PbSn in R-3m, initially CuPt-type
functional: DFT (r2SCAN)
energy of formation: 0.13 eV/atom

V2OSeI2 in P4mm
functional: DFT-PBE
net moment: 0.53 μB/atom

In3PAsSb in Cm
functional: SevenNet-0 (machine-learned potential)
bulk modulus: 42 GPa

ZrBrCl in P4/nmm
functional: DFT-PBE
energy of formation: -0.85 eV/atom